Calculated properties

amorphous InGaZnO4 (cooled at 3 K/ps), In atom (bonded to 6 O and 1 H; to 6 O without the defect; 2.11 Å from the defect) at an O vacancy with one H 2.2 Å away (charge -1; as H on metal; the missing O was bonded to 2 Ga and 1 Zn; the metals nearest to the vacant site are Ga at 1.6 Å, Ga at 1.6 Å, Zn at 2.1 Å, Ga at 3.2 Å and Zn at 3.4 Å)
functional: r²SCAN
remark: not checked against measurements; a learned potential made the glass; metals trap two of the electrons, and in HSE06 such forms are almost never as stable as charge +1; without the cell's charged background, about 0.2 eV higher per unit of positive charge; with the core hole its sign may differ
initial-state In 1s binding-energy shift (relative to its element's mean in the defect-free film): 0.40 eV
initial-state In 1s binding-energy shift (relative to the same atom without the defect): 0.16 eV

amorphous oxide of In and Zn in the atomic ratio 2:1, In atom (with a share of the trapped electrons; neighbours O at 2.09, 2.20, 2.20 and 2.46 Å; nearest metal In at 3.13 Å; 1.71 Å from the defect) at an O vacancy (charge 0; the missing O was bonded to 3 In and 1 Zn; nearest metals In at 1.7 Å, In at 2.2 Å, Zn at 2.3 Å, In at 2.7 Å and Zn at 3.4 Å)
functional: r²SCAN
remark: not checked against measurements; a learned potential made the glass; it may ionize in a larger cell; with the core hole its sign may differ
initial-state In 1s binding-energy shift (relative to its element's mean in the defect-free film): 0.11 eV
initial-state In 1s binding-energy shift (relative to the same atom without the defect): 0.17 eV

amorphous In-Ga-Zn oxide (In:Ga:Zn = 3:2:1), In atom (bonded to 5 O; 3.02 Å from the defect) at interstitial H (charge +1; as a hydroxyl; nearest metals Ga at 2.2 Å, Ga at 2.4 Å, Zn at 2.5 Å, In at 3.0 Å and In at 3.0 Å)
functional: r²SCAN
remark: not checked against measurements; a learned potential made the glass; without the cell's charged background, about 0.2 eV higher per unit of positive charge; with the core hole its sign may differ
initial-state In 1s binding-energy shift (relative to its element's mean in the defect-free film): 0.26 eV
initial-state In 1s binding-energy shift (relative to the same atom without the defect): 0.12 eV

amorphous In-Ga-Zn oxide (In:Ga:Zn = 2:3:1), In atom (with a share of the trapped electrons; neighbours O at 2.09, 2.13, 2.15 and 2.62 Å; nearest metal In at 2.88 Å; 3.48 Å from the defect) at interstitial H (charge -1; as a hydroxyl; nearest metals Ga at 2.5 Å, In at 2.6 Å, In at 2.7 Å, In at 3.0 Å and In at 3.2 Å)
functional: r²SCAN
remark: not checked against measurements; a learned potential made the glass; it may ionize in a larger cell; metals trap two of the electrons, and in HSE06 such forms are almost never as stable as charge +1; without the cell's charged background, about 0.2 eV higher per unit of positive charge; with the core hole its sign may differ
initial-state In 1s binding-energy shift (relative to its element's mean in the defect-free film): 0.18 eV
initial-state In 1s binding-energy shift (relative to the same atom without the defect): -0.09 eV

amorphous 5:1:6 indium-gallium-zinc oxide, In atom (with a share of the trapped electrons; neighbours O at 2.12, 2.15 and 2.20 Å; nearest metal Zn at 2.60 Å; 1.27 Å from the defect) at an O vacancy (charge 0; the missing O was bonded to 1 In and 2 Zn; nearest metals In at 1.3 Å, Zn at 1.7 Å, Zn at 2.7 Å, Zn at 2.8 Å and Zn at 3.2 Å)
functional: r²SCAN
remark: not checked against measurements; a learned potential made the glass; includes a lasting rearrangement of the glass; with the core hole its sign may differ
initial-state In 1s binding-energy shift (relative to its element's mean in the defect-free film): 0.38 eV
initial-state In 1s binding-energy shift (relative to the same atom without the defect): 0.48 eV

amorphous In-Ga-Zn oxide (In:Ga:Zn = 4:1:1), In atom (bonded to 6 O; 2.56 Å from the defect) at interstitial H (charge -1; as a hydroxyl; nearest metals In at 2.6 Å, In at 2.7 Å, In at 2.8 Å, Zn at 3.2 Å and In at 3.2 Å)
functional: r²SCAN
remark: not checked against measurements; a learned potential made the glass; it may ionize in a larger cell; metals trap two of the electrons, and in HSE06 such forms are almost never as stable as charge +1; without the cell's charged background, about 0.2 eV higher per unit of positive charge; with the core hole its sign may differ
initial-state In 1s binding-energy shift (relative to its element's mean in the defect-free film): -0.17 eV
initial-state In 1s binding-energy shift (relative to the same atom without the defect): -0.24 eV

amorphous 2:1:1 indium-gallium-zinc oxide, In atom (bonded to 5 O; 3.70 Å from the defect) at an O vacancy (charge +2; the missing O was bonded to 1 In and 2 Ga; nearest metals Ga at 1.7 Å, Ga at 2.2 Å, In at 2.3 Å, Zn at 3.1 Å and In at 3.3 Å)
functional: r²SCAN
remark: not checked against measurements; a learned potential made the glass; includes a lasting rearrangement of the glass; without the cell's charged background, about 0.2 eV higher per unit of positive charge; with the core hole its sign may differ
initial-state In 1s binding-energy shift (relative to its element's mean in the defect-free film): -0.14 eV
initial-state In 1s binding-energy shift (relative to the same atom without the defect): 0.00 eV

amorphous In-Ga-Zn oxide (In:Ga:Zn = 1:2:1), In atom (neighbours O at 2.02, 2.14, 2.16, 2.21 and 2.25 Å; nearest metal Ga at 3.27 Å), defect-free, quenched sample 6
functional: r²SCAN
remark: not checked against measurements; a learned potential made the glass
initial-state In 1s binding-energy shift (relative to its element's mean in the defect-free film): 0.01 eV

amorphous oxide of In and Zn in the atomic ratio 1:2, In atom (bonded to 6 O; 2.71 Å from the defect) at interstitial H (charge -1; as a hydroxyl; nearest metals Zn at 2.2 Å, Zn at 2.2 Å, Zn at 2.6 Å, In at 2.7 Å and In at 2.9 Å)
functional: r²SCAN
remark: not checked against measurements; a learned potential made the glass; it may ionize in a larger cell; metals trap two of the electrons, and in HSE06 such forms are almost never as stable as charge +1; without the cell's charged background, about 0.2 eV higher per unit of positive charge; with the core hole its sign may differ
initial-state In 1s binding-energy shift (relative to its element's mean in the defect-free film): 0.40 eV
initial-state In 1s binding-energy shift (relative to the same atom without the defect): 0.14 eV

amorphous 4:2:3 indium-gallium-zinc oxide, In atom (bonded to 6 O; 3.91 Å from the defect) at an O vacancy (charge 0; the missing O was bonded to 1 In, 1 Ga and 1 Zn; nearest metals Ga at 1.7 Å, Zn at 1.9 Å, In at 2.4 Å, Zn at 3.0 Å and Zn at 3.5 Å)
functional: r²SCAN
remark: not checked against measurements; a learned potential made the glass; with the core hole its sign may differ
initial-state In 1s binding-energy shift (relative to its element's mean in the defect-free film): -0.21 eV
initial-state In 1s binding-energy shift (relative to the same atom without the defect): 0.01 eV

amorphous 5:1:3 indium-gallium-zinc oxide, In atom (bonded to 5 O; 2.78 Å from the defect) at an O vacancy (charge +2; the missing O was bonded to 3 In and 1 Zn; nearest metals Zn at 2.1 Å, In at 2.5 Å, In at 2.6 Å, In at 2.8 Å and Zn at 3.1 Å)
functional: r²SCAN
remark: not checked against measurements; a learned potential made the glass; includes a lasting rearrangement of the glass; without the cell's charged background, about 0.2 eV higher per unit of positive charge; with the core hole its sign may differ
initial-state In 1s binding-energy shift (relative to its element's mean in the defect-free film): -0.26 eV
initial-state In 1s binding-energy shift (relative to the same atom without the defect): -0.15 eV

amorphous oxide of In and Ga in the atomic ratio 2:1, In atom (bonded to 5 O and 1 H; to 6 O without the defect; 2.09 Å from the defect) at an O vacancy holding one H (charge +1; as H on metal; the missing O was bonded to 2 In and 1 Ga; nearest metals Ga at 1.9 Å, In at 2.3 Å, In at 2.6 Å, In at 3.2 Å and In at 3.4 Å)
functional: r²SCAN
remark: not checked against measurements; a learned potential made the glass; without the cell's charged background, about 0.2 eV higher per unit of positive charge; with the core hole its sign may differ
initial-state In 1s binding-energy shift (relative to its element's mean in the defect-free film): 0.63 eV
initial-state In 1s binding-energy shift (relative to the same atom without the defect): 0.53 eV

amorphous 3:1:1 indium-gallium-zinc oxide, In atom (with a share of the trapped electrons; neighbours O at 2.01, 2.15, 2.17 and 2.36 Å; nearest metal Ga at 2.63 Å; 1.63 Å from the defect) at an O vacancy with one H 4.0 Å away (charge -1; as H on metal; the missing O was bonded to 2 In and 2 Zn; the metals nearest to the vacant site are Ga at 1.6 Å, In at 1.6 Å, Zn at 2.1 Å, Ga at 3.2 Å and Zn at 3.4 Å)
functional: r²SCAN
remark: not checked against measurements; a learned potential made the glass; it may ionize in a larger cell; metals trap two of the electrons, and in HSE06 such forms are almost never as stable as charge +1; without the cell's charged background, about 0.2 eV higher per unit of positive charge; with the core hole its sign may differ
initial-state In 1s binding-energy shift (relative to its element's mean in the defect-free film): -0.33 eV
initial-state In 1s binding-energy shift (relative to the same atom without the defect): -0.30 eV

amorphous oxide of In and Zn in the atomic ratio 1:3, In atom (bonded to 5 O; 2.84 Å from the defect) at interstitial H (charge +1; as a hydroxyl; nearest metals Zn at 2.3 Å, Zn at 2.5 Å, In at 2.8 Å, In at 2.8 Å and In at 3.0 Å)
functional: r²SCAN
remark: not checked against measurements; a learned potential made the glass; includes a lasting rearrangement of the glass; without the cell's charged background, about 0.2 eV higher per unit of positive charge; with the core hole its sign may differ
initial-state In 1s binding-energy shift (relative to its element's mean in the defect-free film): 0.00 eV
initial-state In 1s binding-energy shift (relative to the same atom without the defect): 0.31 eV

amorphous 1:4:1 indium-gallium-zinc oxide, In atom (bonded to 6 O; 3.01 Å from the defect) at interstitial H (charge -1; as a hydroxyl; nearest metals Ga at 2.4 Å, Ga at 2.6 Å, Zn at 2.7 Å, Ga at 2.8 Å and In at 3.0 Å)
functional: r²SCAN
remark: not checked against measurements; a learned potential made the glass; it may ionize in a larger cell; metals trap two of the electrons, and in HSE06 such forms are almost never as stable as charge +1; without the cell's charged background, about 0.2 eV higher per unit of positive charge; with the core hole its sign may differ
initial-state In 1s binding-energy shift (relative to its element's mean in the defect-free film): 0.25 eV
initial-state In 1s binding-energy shift (relative to the same atom without the defect): 0.11 eV

amorphous form of In2O3, In atom (bonded to 6 O; 3.81 Å from the defect) at an O vacancy holding one H (charge +1; as H on metal; the missing O was bonded to 4 In; nearest metals In at 2.0 Å, In at 2.4 Å, In at 2.5 Å, In at 2.6 Å and In at 3.4 Å)
functional: r²SCAN
remark: not checked against measurements; a learned potential made the glass; without the cell's charged background, about 0.2 eV higher per unit of positive charge; with the core hole its sign may differ
initial-state In 1s binding-energy shift (relative to its element's mean in the defect-free film): 0.16 eV
initial-state In 1s binding-energy shift (relative to the same atom without the defect): 0.09 eV